We ran PBEsol on HSE06 geometries on Ir on In's site in bixbyite In2O3 (Ia-3) (charge +3, spin 3/2, on the In site with 6 O at a mean 2.18 Å, about S6 symmetry, nucleus: In with 6 O at 2.12 to 2.26 Å, 6.12 Å from the atom with the most spin, mean of 6 alike) and found that its ¹¹⁵In nuclear quadrupole coupling constant is 102 MHz and its N↑ − N↓ in the atom's Voronoi cell is 0.000 electrons.